optB88-vdW run on CrSn₃ in I4/mmm finished: magnetic moment = 1.01 μB per atom